{"formula": "VPt3", "sg": "Pm-3m", "case": "(111) surface, 6.8 Å film", "xc": "LDA (VWN)", "magnetic moment per atom [μ_B/atom]": 0.22}
{"formula": "orthorhombic Fe₈Co₄Ni₃Pd", "sg": "Pmm2, no. 25", "xc": "optB88-vdW", "magnetic moment per atom [μ_B/atom]": 1.76}
{"formula": "(110) L21 TiCo₂Sn surface", "case": "slab thickness = 6.4 Å", "xc": "PBEsol", "magnetic moment per atom [μ_B/atom]": 0.03}
{"formula": "(010) orthorhombic iron tetraboride surface", "sg": "Pnnm, no. 58", "case": "slab thickness = 7.9 Å", "xc": "WC", "magnetic moment per atom [μ_B/atom]": 0.06}
{"formula": "fcc cobalt", "measured": "saturation moment per atom = 1.7 μB (close-packed cubic)", "xc": "LDA", "magnetic moment per atom [μ_B/atom]": 1.64}
{"formula": "(111) L12 Ni₃Fe surface", "sg": "Pm3̄m, no. 221", "case": "slab thickness = 6.1 Å", "xc": "WC", "magnetic moment per atom [μ_B/atom]": 1.26}
{"formula": "CoRu", "sg": "R-3m", "case": "(11-20) surface, 6.4 Å film", "xc": "r2SCAN", "magnetic moment per atom [μ_B/atom]": 1.09}
{"formula": "(110) B2 CoFe surface", "sg": "Pm3̄m, no. 221", "case": "slab thickness = 6.0 Å", "xc": "WC", "magnetic moment per atom [μ_B/atom]": 2.27}